Computed values

Hf4AsPTe4 in C2/m by r2SCAN+D3(BJ) => crystallographic density Dx 8.778 g cm⁻³, average nearest-neighbor distance 2.725 Å, lattice parameter a 19.89 Å, unit cell dimension b 3.832 Å, lattice parameter c 6.642 Å, β angle of the conventional unit cell 96.31 °
TaNbGa2 in Pm by r2SCAN meta-GGA => crystallographic density Dx 10.52 g cm⁻³, average nearest-neighbor distance 2.527 Å, mean bond length at the Nb site for 11-fold coordination 2.896 Å, mean bond length at the Ta site for 11-fold coordination 2.896 Å